DFT results

compound & space group & system & functional & lowest optical-branch frequency at the BZ center (negative for an imaginary mode) [1/cm] \\
\hline
WMo2 & P-3m1 & +1.2% uniaxial strain along [0001] & EAM (force field) & 160.4 \\
Ba3Si & P63/mcm & - & PBE+D3(BJ) & 25.71 \\
WMoS$_{2}$Te$_{2}$ & P$\bar{6}$m2 & - & PBE+D3(BJ) & 30.16 \\
wurtzite CdSe & P6$_{3}$mc & - & PET-OMAD-S (machine-learned potential) & 31.72 \\